formula; space group; theory; result
monoclinic potassium cerium bromide (K₃CeBr₆); P2₁/c, no. 14; hybrid DFT (HSE06); calculated least direct gap 4.85 eV
orthorhombic C₂H₈Cl₂MnN₄O₂; Iba2, no. 45; r2SCAN+rVV10; "field gradient Vzz (Mn) -5.29 ×10²¹ V/m²; field gradient's asymmetry (Mn) 0.07; quadrupole coupling size (Mn) 42.2 MHz; highest NQR line (Mn) 12.6 MHz; field gradient Vzz (C) 2.78 ×10²¹ V/m²; field gradient's asymmetry (C) 0.13"
Cs2Ce2US6; C2/m; r2SCAN+rVV10 shifted to the HSE06 gap; "refractive index at 589 nm (perpendicular to the ab plane) 1.94; refractive index at 589 nm (at 25° from a) 2.12; refractive index at 589 nm (at 25° from b) 2.17"
rhombohedral Ba-Mg-Pd-Ag compound BaMgPdAg; R3m, no. 160; DFT (r2SCAN); "field gradient Vzz (Ag) 8.99 ×10²¹ V/m²; field gradient's asymmetry (Ag) 0.00"